Crystal; Case; Method; Remark; Log10 of the equilibrium fractional coverage by the intact molecule, ignoring reactions (250 °C)
bare Mo(110); "tetrakis(dimethylamido)hafnium adsorbed on a full inhibitor layer of (dimethylamino)trimethylsilane (bound by SiMe3(NMe2) → SiC5H14N* + ½ H2; 2.0 per nm²), 1.54 nm² cell, gas at 10 Pa"; transition-state theory on r²SCAN+rVV10; "not checked against measurements; with estimated vibrations"; -10.0
clean ruthenium (0001) surface; "tricarbonyl(trimethylenemethane)ruthenium adsorbed on a full inhibitor layer of butanal (bound by butanal → C4H7O* + ½ H2; 3.8 per nm²), 1.57 nm² supercell, gas pressure 10 Pa"; transition-state theory on r²SCAN+rVV10; "not checked against measurements; with estimated vibrations"; -8.6
amorphous HfO₂ with 6.7 OH/nm²; pentakis(dimethylamido)tantalum adsorbed, 1.19 nm² supercell, gas pressure 10 Pa; transition-state theory on rev-vdW-DF2//r²SCAN+rVV10; "not checked against measurements; a lower, reacted state exists; one patch of a glass that a learned potential made"; -6.4
SiOCH model surface of methylated a-SiO₂ (2.8 Si-CH₃/nm², 1.4 OH/nm²); "(2,4-dimethylpentadienyl)(ethylcyclopentadienyl)ruthenium adsorbed on a full inhibitor layer of butylphosphonic acid (bound by BuPO3H2 + OH* → PC4H10O3* + H2O; 0.7 per nm²), 1.45 nm² supercell, gas pressure 10 Pa"; transition-state theory on r²SCAN+rVV10; "not checked against measurements; one patch of a glass that a learned potential made; the slab may have a lower form; with estimated vibrations"; -7.6
bare C54 TiSi₂(001) surface; "tricarbonyl(trimethylenemethane)ruthenium adsorbed on a full inhibitor layer of bis(dimethylamino)dimethylsilane (bound by SiMe2(NMe2)2 → SiC4H12N* + C2H6N*; 1.3 per nm²), less one molecule per cell,, 1.57 nm² supercell, gas pressure 10 Pa"; transition-state theory on rev-vdW-DF2//r²SCAN+rVV10; "not checked against measurements; the slab has a lower form; with estimated vibrations"; 0.0
bare TiN(100) surface; "tetrakis(dimethylamido)hafnium adsorbed on a full inhibitor layer of acetic acid (bound by AcOH → C2H3O2* + ½ H2; 5.6 per nm²), less one molecule per cell,, 1.78 nm² supercell, gas pressure 10 Pa"; transition-state theory on r²SCAN+rVV10; "not checked against measurements; its electronic state is in doubt; with estimated vibrations"; -4.4
bare W(110); WOCl4 adsorbed, 1.13 nm² cell, gas at 10 Pa; transition-state theory on r²SCAN+rVV10; the adsorbed molecule has a nearly broken bond; 0.0
amorphous Si₂N₂O surface model with NH₂, OH and NH groups at respective areal densities of 1.7, 3.4 and 3.4 nm⁻²; Si3H8 adsorbed, 1.18 nm² supercell, gas pressure 10 Pa; transition-state theory on optB88-vdW//r²SCAN+rVV10; "not checked against measurements; one patch of a glass that a learned potential made; the slab has a lower form"; -7.0
amorphous Ta₂O₅ with 4.7 OH/nm²; "HfCl4 adsorbed on a full inhibitor layer of (dimethylamino)trimethylsilane (bound by SiMe3(NMe2) + H* → SiC3H9* + C2H7N; 3.9 per nm²), less one molecule per cell,, 1.27 nm² supercell, gas pressure 10 Pa"; transition-state theory on r²SCAN+rVV10; "not checked against measurements; one patch of a glass that a learned potential made; the slab has a lower form; with estimated vibrations"; -5.3
amorphous Al2O3 with 7.2 OH per nm²; 1-hexene adsorbed, 1.11 nm² cell, gas at 10 Pa; transition-state theory on rev-vdW-DF2//r²SCAN+rVV10; "not checked against measurements; one patch of a glass that a learned potential made; the slab has a lower form"; -6.9
clean copper (111) surface; "tricarbonyl(trimethylenemethane)ruthenium adsorbed on a full inhibitor layer of 2,2,6,6-tetramethyl-3,5-heptanedione (enol) (bound by Hthd → C11H19O2* + ½ H2; 1.3 per nm²), 1.48 nm² supercell, gas pressure 10 Pa"; transition-state theory on r²SCAN+rVV10; "not checked against measurements; the inhibitors move aside, over an unknown barrier; with estimated vibrations"; -6.7
Si(100)-(2×1):H with one H per dimer atom; TiI4 adsorbed, 1.18 nm² supercell, gas pressure 10 Pa; transition-state theory on optB88-vdW//r²SCAN+rVV10; not checked against measurements; -8.4
a-Si₃N₄ surface bearing 4.3 NH₂ groups and 4.3 NH groups per nm²; "RuO4 adsorbed on a full inhibitor layer of benzenethiol (bound by PhSH + NH2* → C6H5S* + NH3; 3.4 per nm²), less one molecule per cell,, 1.16 nm² supercell, gas pressure 10 Pa"; transition-state theory on HSE06-D3(BJ)//r²SCAN+rVV10; "not checked against measurements; one patch of a glass that a learned potential made; the slab has a lower form; with estimated vibrations"; -6.9